DFT results

C-O bond scission in adsorbed CO to give C* + O* on Al/Co-terminated CoAl(110) by optB88-vdW//rev-vdW-DF2 (remark: not checked against measurements) -> ΔEr (each adsorbed species calculated separately) 0.19 eV
reaction Hf(cyclo[CCHCHCHCH])Cp(NH)* → Hf(cyclo[CCHCHCHCH])(NH)* + (Cp)* on Hf/N-terminated HfN(100) by r²SCAN+rVV10//rev-vdW-DF2 (remark: this method puts whole depositions too far uphill) -> ΔEr (each adsorbed species calculated separately) 0.52 eV
*CH3N(CH2)CH2CH2N(CH3)CH3 → *CH3N(CH3)CH2CH2NCH3 + *CH2 on the Al-terminated (100) facet of NiAl by rev-vdW-DF2 (remark: not checked against measurements) -> ΔEr (each adsorbed species calculated separately) -1.10 eV
α-cristobalite SiO2(101) surface with 4.9 single silanols/nm², etch step (*NH)Si(CH3)3 + HF(g) + H2O(g) → *NH2 + H2O(g) + SiF(CH3)3(g) (HF breaking the last Si-N back bond, with H2O as the proton's relay), 1.63 nm² surface cell by rev-vdW-DF2//r²SCAN+rVV10 (remark: not checked against measurements) -> net energy change from isolated reactants to isolated products -0.39 eV, net energy change from separated reactants to separated products at the best site located -0.65 eV, E(adsorbed products) − E(separated reactants) -1.52 eV